First-principles data

r2SCAN run on Al3Co4Ni2 in P-3m1, #164, using the Ti2Co4Al3 cell parameters finished: magnetization M = 0.77 μB/atom
HSE06 run on Fe3CoTa4 in P4/mmm, #123 finished: magnetization M = 0.62 μB/atom
PBEsol run on RuCoIrTi in F-43m, #216 finished: magnetization M = 0.71 μB/atom
HSE06 run on MnFe6 in C2/m (remark: not the ground state) finished: magnetization M = 2.87 μB/atom
PBEsol run on NiCo6Ge in P-6m2, -0.75% biaxial strain in the (0001) plane finished: magnetization M = 1.15 μB/atom
PBEsol run on CuCo2Ca2 in Immm, #71, 120° spiral spin structure finished: magnetization M = 0.00 μB/atom
PBEsol+SOC run on PuS (plutonium monosulfide) in P63/mmc, #194, starting model isostructural with NiAs finished: magnetization M = 2.59 μB/atom
LDA run on VTiHfSe6 in P3m1, #156 finished: magnetization M = 0.12 μB/atom
v2-sregTM run on PtCo2SiGe in Amm2, #38, at 2 GPa finished: magnetization M = 0.00 μB/atom
r2SCAN+rVV10 run on Co7Ni2 in Immm, #71, using the Ni2Cu7 cell parameters finished: magnetization M = 1.62 μB/atom
SCAN run on BaVNiP2 in I-4m2, +1% biaxial strain in the (001) plane finished: magnetization M = 0.21 μB/atom
PBEsol run on Sc4Mn4PbSi3 in I4mm, spins alternating (110) planes finished: magnetization M = 0.00 μB/atom
optB86b-vdW+SOC run on Pb2FeNbO6 in Fm-3m (remark: not the ground state) finished: magnetization M = 0.49 μB/atom
vdW-DF-cx run on MnHgNa2Cl6 in R3, #146 finished: magnetization M = 0.50 μB/atom
r2SCAN run on Co10WCr in Cm, #8 (remark: doubtful) finished: magnetization M = 1.05 μB/atom
PBEsol run on CrSbF6 in R-3, #148 finished: magnetization M = 0.38 μB/atom